Calculated properties

According to DFT-PBE, a (110) film of ScRu (about 9 Å thick, with Hf for the outermost Sc) (remark: doubtful: the average over energy may be far from the value at the Fermi level itself, and can even change the other way) has a N(E) within ~0.2 eV of EF of 0.939 states/eV per atom.

According to DFT-PBE, a (100) film of W4Mo (about 13 Å thick ({211} on the underlying cubic axes)) has a N(E) within ~0.2 eV of EF of 0.726 states/eV per atom.

At the DFT-PBE level, orthorhombic Sn2CuPt (010) [Pnnm] (7.0 Å film) shows a N(E) within ~0.2 eV of EF of 0.494 states/eV per atom.

According to DFT-PBE, hexagonal MoP (11-20) (6.5 Å film) has a N(E) within ~0.2 eV of EF of 0.783 states/eV per atom.

According to DFT-PBEsol, orthorhombic NiCoFe (010) [Imm2] (8.8 Å film) has a N(E) within ~0.2 eV of EF of 1.175 states/eV per atom, a spin polarisation near the Fermi level of -68.47 % and a maximum atom-resolved spin moment of 2.805 Bohr magnetons.

According to DFT-PBE, orthorhombic Mo2Nb (100) [Fmmm] (8.0 Å film) has a N(E) within ~0.2 eV of EF of 1.058 states/eV per atom.

At the DFT-PBEsol level, vacancy-ordered double perovskite WCs2Cl6 (111) [Fm-3m] (6.1 Å film) (remark: doubtful: the average over energy may be far from the value at the Fermi level itself, and can even change the other way) shows a N(E) within ~0.2 eV of EF of 1.548 states/eV per atom.

According to vdW-DF-cx, orthorhombic NiTiSi2 (100) [Pmn21] (3.8 Å film) has a N(E) within ~0.2 eV of EF of 0.623 states/eV per atom.

According to DFT-PBEsol, β-Sn (001) [I41/amd] (8.7 Å film) (remark: doubtful) has a N(E) within ~0.2 eV of EF of 0.542 states/eV per atom.

According to DFT (r2SCAN), Si3CGe2 [P3m1] has a N(E) within ~0.2 eV of EF of 0.102 states/eV per atom.

According to PBE+D3, a thin (111)-oriented layer of Cu3Au (about 11 Å thick, with Ag for the outermost Cu) (remark: doubtful) has a N(E) within ~0.2 eV of EF of 0.365 states/eV per atom.

At the DFT (LDA) level, NiZnAl4 [I422] shows a N(E) within ~0.2 eV of EF of 0.351 states/eV per atom.

At the DFT-PBE level, monoclinic SnIn2 [C2/m] shows a N(E) within ~0.2 eV of EF of 0.501 states/eV per atom and an average Fermi velocity of 11.69 10⁵ m/s.

At the DFT-PBEsol level, orthorhombic Al2NiCo [Pmma] shows a N(E) within ~0.2 eV of EF of 0.556 states/eV per atom.

At the DFT (LDA) level, the (100) surface of Hf4PtCd [C2/m] (11.3 Å film) shows a N(E) within ~0.2 eV of EF of 1.284 states/eV per atom.

According to DFT-PBEsol, orthorhombic Hf3C2N (010) [Immm] (6.8 Å film) has a N(E) within ~0.2 eV of EF of 0.242 states/eV per atom.

At the RPBE level, monoclinic SnZrTe4 [P2/m] shows a N(E) within ~0.2 eV of EF of 0.448 states/eV per atom.

At the optB88-vdW level, α-Zr (0001) (10.2 Å film) shows a N(E) within ~0.2 eV of EF of 1.551 states/eV per atom.

At the vdW-DF-cx level, the (11-20) surface of MoN [P63/mmc] (5.7 Å film) shows a N(E) within ~0.2 eV of EF of 0.578 states/eV per atom.

According to DFT (r2SCAN), orthorhombic WCoP (001) [Pnma] (13.4 Å film) has a N(E) within ~0.2 eV of EF of 0.588 states/eV per atom.

At the DFT-PBE level, the (11-20) surface of Nb2SC MAX phase [P63/mmc] (8.2 Å film) shows a N(E) within ~0.2 eV of EF of 0.522 states/eV per atom.

According to DFT-PBE, a thin (100)-oriented layer of RhGe (about 9 Å thick, with As for the outermost Ge) has a N(E) within ~0.2 eV of EF of 0.617 states/eV per atom.

At the PW91 level, bcc Sr (110) (16.5 Å film) (remark: doubtful) shows a N(E) within ~0.2 eV of EF of 1.155 states/eV per atom.

According to DFT (r2SCAN), eta-Ni3Ti (0001) [P63/mmc] (10.3 Å film) (remark: doubtful) has a N(E) within ~0.2 eV of EF of 0.517 states/eV per atom.